At the r²SCAN+rVV10 with HSE06 band edges level, P21/c Ba2TiO4(001) on C2/m HgCdO2(11-1) shows a VBM of Ba2TiO4 relative to HgCdO2 of -0.316 eV and a CBM of Ba2TiO4 relative to HgCdO2 of 3.60 eV.